First-principles data

DFT-r2SCAN run on B2Eu3Ni13 (P6/mmm, no. 191) finished: net magnetic moment = 0.94 μB per atom
DFT-r2SCAN run on AgAuLa (Pnma, no. 62) finished: net magnetic moment = 0.00 μB per atom
r2SCAN+rVV10 run on antifluorite Li2Te (Fm-3m) finished: net magnetic moment = 0.00 μB per atom
DFT-r2SCAN run on Ce2IrPt4Si3 (Ibam) finished: net magnetic moment = 0.00 μB per atom
DFT-PBE run on Ce3Mn2O12Ta2 (P1, no. 1) finished: net magnetic moment = 0.00 μB per atom
r2SCAN+rVV10 run on Cl5Cs (I4/mmm, no. 139) finished: net magnetic moment = 0.00 μB per atom
DFT-PBE run on CuF6Ga (R-3, no. 148) finished: net magnetic moment = 0.00 μB per atom
r2SCAN+rVV10 run on HfF3 (P63/mcm) finished: net magnetic moment = 0.00 μB per atom
DFT-r2SCAN run on BCaH5 (Pmn2_1, no. 31) finished: net magnetic moment = 0.00 μB per atom
DFT-r2SCAN run on Cu3MnO12Ru4 (Im-3, no. 204) finished: net magnetic moment = 0.50 μB per atom
DFT-r2SCAN run on CoI4Rb2 (P2_1/m, no. 11) finished: net magnetic moment = 0.00 μB per atom
DFT-PBE run on YZr (Pm-3m, no. 221) finished: net magnetic moment = 0.00 μB per atom
r2SCAN+rVV10 run on Li2PdTe (Fm-3m, no. 225) finished: net magnetic moment = 0.00 μB per atom
DFT-r2SCAN run on AlIrNb6 (Pm-3, no. 200) finished: net magnetic moment = 0.00 μB per atom
r2SCAN+rVV10 run on CsCuCl2 (Amm2) finished: net magnetic moment = 0.00 μB per atom
DFT-r2SCAN run on Au3Ca4Pd5 (P2/m, no. 10) finished: net magnetic moment = 0.00 μB per atom
DFT-r2SCAN run on KLaS4Si (P2_1/m, no. 11) finished: net magnetic moment = 0.00 μB per atom
r2SCAN+rVV10 run on CuRb2S4V (Fddd, no. 70) finished: net magnetic moment = 0.00 μB per atom
DFT-r2SCAN run on AsPrTe (Pnma, no. 62) (remark: 4f moments left out) finished: net magnetic moment = 0.00 μB per atom
DFT-r2SCAN run on Co4Li3O8 (P-3m1, no. 164) (remark: the magnetic order is undecided) finished: net magnetic moment = 0.00 μB per atom
DFT-r2SCAN run on Pt6SiSn2 (P-62m, no. 189) finished: net magnetic moment = 0.00 μB per atom
DFT-PBE run on Nb5SiB2 (I4/mcm) finished: net magnetic moment = 0.00 μB per atom
DFT-PBE run on Mg2SnTe4 (I-4, no. 82) finished: net magnetic moment = 0.00 μB per atom
DFT-PBE run on AgCsF3 perovskite (I4/mcm, no. 140) finished: net magnetic moment = 0.00 μB per atom